Computed values

C12H11N5O2S (Pc)
functional: r2SCAN+rVV10
nearest neighbours (H–N): 1.02 Å
nearest neighbours (C–H): 1.08 Å
nearest neighbours (O–N): 1.23 Å
nearest neighbours (C–N): 1.34 Å
nearest neighbours (C–S): 1.68 Å

Sc3Bi2 (P4/m)
functional: r2SCAN+rVV10
volume: 25.8 Å³/atom

Sc2HfAl9 (P4/mmm)
functional: r²SCAN
unscreened plasma energy of free electrons: 5.56 eV
least unscreened plasma energy over polarisations: 5.50 eV
lowest plasmon: 15.92 eV
sunlight absorbed by an opaque piece: 40 %
daylight through a 10 nm film: 15 %
width of hyperbolic range: 0.00 eV

LaAuTe2 (Pm)
functional: r2SCAN + spin-orbit coupling
valence spin splitting: 69 meV
valence spin splitting coefficient α: 0.45 eV Å
conduction spin splitting: 120 meV
conduction spin splitting coefficient α: 0.52 eV Å

Nb2GeC MAX phase (P63/mmc)
functional: r²SCAN
volume: 14.3 Å³/atom

Ba9Ge3N2 (P-3m1)
functional: r²SCAN
states at the Fermi level: 0.18 per eV per atom

BaCuF4 (Cmc21)
functional: r²SCAN
gap slope with pressure: -13.3 meV/GPa
calculated gap slope with log volume: 0.81 eV
calculated least direct gap slope with log volume: 0.66 eV
log moment slope with log volume: 0.16
hydrostatic bulk modulus: 60.9 GPa

C5H5CuN3O5 (Pnma)
functional: HSE06
calculated band gap: 3.77 eV

V2(PO4)(P2O7) (P-1)
functional: r2SCAN+U
mean Bader charge (V): 2.19 e
mean Bader charge (P): 3.90 e
mean Bader charge (O): -1.46 e

Ag2CdSnSe2S2 (C2)
functional: GW (G0W0@r2SCAN)
quasiparticle weight at valence top: 0.73
quasiparticle weight at conduction bottom: 0.76

Cs2KSnBr6 (I4/m)
functional: r2SCAN+rVV10
energy above hull: 67 meV/atom
cohesive energy: 3.01 eV/atom
density: 3.90 g/cm³
formation energy with spin-orbit coupling: -1.526 eV/atom

Cs2RuBr2Cl4 (I4/mmm)
functional: r2SCAN+rVV10 shifted to the HSE06 gap
refractive index at long wavelengths: 2.00
electronic permittivity: 4.00
refractive index at 589 nm: 1.96
birefringence at long wavelengths: 0.109
birefringence at 589 nm: 0.284
onset of direct absorption at 1 per μm: 1.85 eV

ScZrGa6 (P4/mmm)
functional: r²SCAN
shear modulus: 36.6 GPa
Young's modulus: 97.2 GPa
Poisson ratio: 0.33
density: 6.78 g/cm³
hydrostatic bulk modulus: 94.2 GPa
universal anisotropy index: 0.12

Y3ScCu4 (P4/mmm)
functional: r²SCAN
nearest neighbours (Sc–Cu): 2.80 Å
nearest neighbours (Y–Cu): 2.97 Å

YbMn2As2 (P-3m1)
functional: r²SCAN
band centre from the Fermi level (filled shells, As 4s): -11.74 eV
electrons per atom (filled shells, As 4p): 4.2
band centre from the Fermi level (filled shells, As 4p): -3.62 eV

LiCeYS4 (Imma)
functional: HSE06
calculated least direct gap: 2.32 eV
calculated band gap with spin-orbit coupling: 2.20 eV